DFT results

Q: What does PBEsol give for alpha-quartz GeO2 (P3221) (+1.5% biaxial strain in the (11-20) plane) (remark: doubtful)?
A: The m_h* (harmonic average over directions) is 4.943 m_e.

Q: What does r2SCAN give for NiPt2P2O10 (P21/c)?
A: The magnetization M is 0.0 μB/atom.

Q: What does AM05 give for VMoN2 (P3m1)?
A: The average DOS within approximately ±0.2 eV of the Fermi level is 0.420 states/eV per atom.

Experiment gives unstrained NiAs2 (β, rammelsbergite, marcasite type, Pnnm) a band gap of 0.05 eV (ceramic, thermal gap, approximate, from data at 400-500 K, resistivity vs temperature).
Task: estimate the r2SCANh result for NiAs2 (C2/c) (+1% uniaxial strain along [001]) (remark: doubtful: the k-points may have missed a band edge, or a crossing of bands).
Answer: calculated E_gap 1.0 eV

Task: estimate the PBEsol result for ScPb2TaO6 (Amm2) (+3.6% biaxial strain in the (010) plane).
Answer: unit-cell parameter a 8.377 Å, lattice parameter b 5.635 Å, c lattice constant 6.049 Å, crystal density 8.565 g cm⁻³, average nearest-neighbor distance ⟨d_NN⟩ 2.042 Å and shortest center-to-vertex distance in the Sc coordination polyhedron 2.003 Å

Task: estimate the r2SCAN result for Ti3TaSi8 (C222).
Answer: volume 14 Å^3/atom

Q: What does PET-MAD-S 1.6 (machine-learned potential) give for TiMoCSi (R3m)?
A: The volume is 13 Å^3/atom.

Q: What does PET-OMat-S (machine-learned potential) give for Hf3Cu4Ge2 (P-62m) (+2.4% uniaxial strain along [11-20])?
A: The volume is 16 Å^3/atom.

In the lab, BaTiO3 (Pm-3m) shows a bulk modulus of 200 GPa (cubic perovskite).
Task: estimate the PBE result for cubic perovskite BaTiO3.
Answer: compression modulus 163 GPa

Q: What does GFN1-xTB (tight binding) give for Ti2ZrMoS8 (C2/m)?
A: The calculated E_gap is 0.0 eV.

Task: estimate the PBE result for PdNi3Si4 (Pm) (+2.4% uniaxial strain along [001], other dimensions held).
Answer: average DOS within approximately ±0.2 eV of the Fermi level 0.290 states/eV per atom

Task: estimate the PBEsol result for HfTiCu2Ge2 (Cmcm).
Answer: crystal density 9.231 g cm⁻³, average nearest-neighbor distance ⟨d_NN⟩ 2.550 Å, unit-cell parameter a 5.209 Å, lattice parameter b 13.23 Å and c lattice constant 5.207 Å